| Formula | Space group | Functional | Density of states N(E) averaged over approximately EF ± 0.2 eV [states/eV per atom] |
|---|---|---|---|
| MoNbAl6 | C2/m | LDA | 0.416 |